DFT results

DFT (PBEsol) run on Ir₂CuNiAl₄ (C222, #21) finished: formation energy = -0.69 eV/atom
MACE-MPA-0 (machine-learned potential) run on ordered Ge₀.₇Si₀.₃ (R3m, #160) finished: formation energy = 0.02 eV/atom